Computed values

## tetragonal MgLa$_{2}$YO (P4/mmm), point defect Y$_\text{Mg}^{×}$, supercell of 40 atoms
DFT-r2SCAN results
average outward displacement of the defect's nearest neighbors: 0.004 Å
maximum displacement of a host atom from its unrelaxed position: 0.039 Å

## tetragonal SrMgAl$_{3}$ (I-4m2), point defect V$_\text{Al}^{×}$ (4-fold site), supercell of 45 atoms
DFT-r2SCAN results
average outward displacement of the defect's nearest neighbors: 0.080 Å
maximum displacement of a host atom from its unrelaxed position: 0.087 Å

## orthorhombic Sc$_{5}$AsSe$_{4}$ (Immm), point defect As$_\text{Se}^{×}$ (site 1 of 2), supercell of 30 atoms
DFT-r2SCAN results
average outward displacement of the defect's nearest neighbors: -0.067 Å
maximum displacement of a host atom from its unrelaxed position: 0.088 Å

## natisite-type Na$_{2}$TiGeO$_{5}$, point defect Ti$_\text{Ge}^{×}$, supercell of 36 atoms
DFT-HSE06 results
average outward displacement of the defect's nearest neighbors: 0.052 Å
maximum displacement of a host atom from its unrelaxed position: 0.052 Å

## tetragonal Ti$_{2}$PtNiCu$_{2}$Al$_{2}$ (P-4m2), point defect Al$_\text{Ni}^{×}$, supercell of 32 atoms
DFT-r2SCAN results
average outward displacement of the defect's nearest neighbors: 0.109 Å
maximum displacement of a host atom from its unrelaxed position: 0.127 Å

## trigonal Nb$_{3}$V$_{4}$Sn$_{2}$ (P-3m1), point defect Sn$_\text{Nb}^{×}$ (next to 6 Sn and 8 V), supercell of 36 atoms
DFT-r2SCAN results
average outward displacement of the defect's nearest neighbors: 0.031 Å
maximum displacement of a host atom from its unrelaxed position: 0.089 Å

## CaYRhPd (F-43m), neutral Pd vacancy, 32-atom cell
DFT-r2SCAN results
average outward displacement of the defect's nearest neighbors: -0.019 Å
maximum displacement of a host atom from its unrelaxed position: 0.062 Å

## trigonal La$_{9}$In$_{3}$O$_{2}$ (P-3m1), point defect V$_\text{O}^{×}$, supercell of 28 atoms
DFT-r2SCAN results
average outward displacement of the defect's nearest neighbors: 0.034 Å
maximum displacement of a host atom from its unrelaxed position: 0.083 Å

## tetragonal HfFePdAl (I-4m2), point defect Pd$_\text{Hf}^{×}$, supercell of 32 atoms
DFT-PBEsol results
average outward displacement of the defect's nearest neighbors: -0.027 Å
maximum displacement of a host atom from its unrelaxed position: 0.097 Å

## rhombohedral BaCaIrGa (R3m), point defect Ga$_\text{Ir}^{×}$, supercell of 28 atoms
DFT-r2SCAN results
average outward displacement of the defect's nearest neighbors: 0.039 Å
maximum displacement of a host atom from its unrelaxed position: 0.150 Å

## Ga7AlN5As3 (Cm), neutral Ga-on-As antisite (site 1 of 3), 32-atom cell
DFT-r2SCAN results
average outward displacement of the defect's nearest neighbors: -0.045 Å
maximum displacement of a host atom from its unrelaxed position: 0.156 Å

## NaBa2Ta3O9 (P-3m1), neutral O vacancy (5-fold site), 30-atom cell
DFT-r2SCAN results
average outward displacement of the defect's nearest neighbors: 0.017 Å
maximum displacement of a host atom from its unrelaxed position: 0.039 Å

## K3NaZn2Sn2 (Pm), neutral Zn-on-Na antisite, 32-atom cell
DFT-r2SCAN results
average outward displacement of the defect's nearest neighbors: -0.123 Å
maximum displacement of a host atom from its unrelaxed position: 0.710 Å

## tetragonal Ca$_{2}$Cu$_{4}$ZnGa$_{3}$ (P-4m2), point defect V$_\text{Cu}^{×}$ (site 3 of 3), supercell of 30 atoms
DFT-r2SCAN results
average outward displacement of the defect's nearest neighbors: -0.017 Å
maximum displacement of a host atom from its unrelaxed position: 0.444 Å

## trigonal MgZn$_{5}$S$_{5}$Se (P3m1), point defect V$_\text{Zn}^{×}$ (site 5 of 5), supercell of 36 atoms
DFT-r2SCAN results
average outward displacement of the defect's nearest neighbors: 0.021 Å
maximum displacement of a host atom from its unrelaxed position: 0.077 Å

## cubic Hf$_{2}$MoPd (Fm-3m), point defect Pd$_\text{Mo}^{×}$, supercell of 32 atoms
DFT-r2SCAN results
average outward displacement of the defect's nearest neighbors: 0.030 Å
maximum displacement of a host atom from its unrelaxed position: 0.030 Å

## monoclinic YScN$_{2}$ (C2/m), point defect V$_\text{Sc}^{×}$ (site 1 of 2), supercell of 32 atoms
DFT-r2SCAN results
average outward displacement of the defect's nearest neighbors: 0.207 Å
maximum displacement of a host atom from its unrelaxed position: 0.245 Å

## Ru2CoNi2Al3 (R3m), neutral Ru vacancy (14-fold site), 32-atom cell
DFT-r2SCAN results
average outward displacement of the defect's nearest neighbors: -0.026 Å
maximum displacement of a host atom from its unrelaxed position: 0.139 Å

## MgZnO2 (Pmc21), neutral O vacancy (site 1 of 2), 32-atom cell
DFT-r2SCAN results
average outward displacement of the defect's nearest neighbors: -0.119 Å
maximum displacement of a host atom from its unrelaxed position: 0.299 Å

## monoclinic Ca$_{2}$Ir$_{2}$Al$_{3}$ (C2/m), point defect V$_\text{Ca}^{×}$, supercell of 28 atoms
DFT-r2SCAN results
average outward displacement of the defect's nearest neighbors: -0.022 Å
maximum displacement of a host atom from its unrelaxed position: 0.178 Å

## MgZrPdAg (F-43m), neutral Mg-on-Zr antisite, 32-atom cell
DFT-r2SCAN results
average outward displacement of the defect's nearest neighbors: 0.001 Å
maximum displacement of a host atom from its unrelaxed position: 0.075 Å

## Zr4AlC2Sb (P-6m2), neutral Sb vacancy, 32-atom cell
DFT-r2SCAN results
average outward displacement of the defect's nearest neighbors: -0.011 Å
maximum displacement of a host atom from its unrelaxed position: 0.064 Å

## SrAlVO5 (C2/c), neutral O vacancy (4-fold site), 32-atom cell
DFT-r2SCAN results
remark: doubtful: the result may have an error that comes from the set-up or the analysis
average outward displacement of the defect's nearest neighbors: 0.195 Å

## tetragonal Hf$_{5}$Cu$_{3}$ (P4/mmm), point defect Cu$_\text{Hf}^{×}$ (8-fold site), supercell of 32 atoms
DFT-r2SCAN results
average outward displacement of the defect's nearest neighbors: -0.138 Å
maximum displacement of a host atom from its unrelaxed position: 0.138 Å

## monoclinic MgMoF$_{5}$ (C2/c), point defect V$_\text{F}^{×}$ (site 1 of 3), supercell of 28 atoms
DFT-r2SCAN results
remark: not the ground state; doubtful: the run may have ended in a false, metastable or unconverged electronic or spin state
average outward displacement of the defect's nearest neighbors: -0.274 Å
maximum displacement of a host atom from its unrelaxed position: 0.515 Å

## GaB2NAs2 (P3m1), neutral B vacancy (next to 1 N), 54-atom cell
DFT-r2SCAN results
average outward displacement of the defect's nearest neighbors: 0.242 Å
maximum displacement of a host atom from its unrelaxed position: 0.242 Å

## trigonal ordered Ga$_{0.875}$Al$_{0.125}$Te$_{0.125}$Se$_{0.875}$ (P3m1), point defect Te$_\text{Se}^{×}$ (site 7 of 7), supercell of 48 atoms
r2SCAN+D3(BJ) results
average outward displacement of the defect's nearest neighbors: 0.102 Å
maximum displacement of a host atom from its unrelaxed position: 0.104 Å

## HfTiNbSi6 (Cm), neutral Si vacancy (next to 1 Nb, 5 Si and 4 Ti), 36-atom cell
DFT-r2SCAN results
average outward displacement of the defect's nearest neighbors: 0.010 Å
maximum displacement of a host atom from its unrelaxed position: 0.099 Å

## rhombohedral CaMg$_{2}$Pt$_{9}$ (R-3m), point defect V$_\text{Mg}^{×}$, supercell of 36 atoms
DFT-r2SCAN results
average outward displacement of the defect's nearest neighbors: -0.081 Å
maximum displacement of a host atom from its unrelaxed position: 0.573 Å

## Ta5GaSi2 (I4/mcm), neutral Ga vacancy, 32-atom cell
DFT-r2SCAN results
average outward displacement of the defect's nearest neighbors: -0.036 Å
maximum displacement of a host atom from its unrelaxed position: 0.067 Å

## monoclinic ordered Hg$_{0.5}$Zn$_{0.5}$S (Pm), point defect Zn$_\text{Hg}^{×}$ (site 3 of 3), supercell of 24 atoms
DFT-r2SCAN results
average outward displacement of the defect's nearest neighbors: -0.166 Å
maximum displacement of a host atom from its unrelaxed position: 0.255 Å

## monoclinic ordered In$_{0.4}$Ga$_{0.6}$P$_{0.8}$As$_{0.2}$ (Cm), point defect In$_\text{Ga}^{×}$ (site 1 of 3), supercell of 30 atoms
DFT-r2SCAN results
average outward displacement of the defect's nearest neighbors: 0.137 Å
maximum displacement of a host atom from its unrelaxed position: 0.140 Å